Calculated properties

* amorphous SiO2 with 4.1 OH/nm², band of the symmetric C-H stretch of CH3 bonded to C (one mode per cell) at the reacting site before the step O-H* + O-Ru(EtCp)* → (O)2Ru* + EtCpH (earlier: Ru(EtCp)(dmpd) binds at O-H and loses dmpd as Hdmpd; dmpd = 2,4-dimethylpentadienyl), A_cell = 1.5 nm²: DFT (PBEsol) (remark: not checked against measurements; one small patch, and a learned potential made the glass; rough, from few k-points) infrared intensity per cell, sum of the two in-plane polarizations 4.3 km/mol